DFT results

As (space group P2/m); two-component LDA; lifetime of delocalized positrons in the perfect lattice 268 ps